formula	system	functional	remark	0 K thermochemical threshold energy [eV]
gas-phase dissociative electron attachment e⁻ + iPrOH → CH3CH(CH2)OH + H⁻	parent molecule: isopropanol	B2GP-PLYP-D3(BJ)//ωB97X-D3(BJ)	not checked against measurements	3.74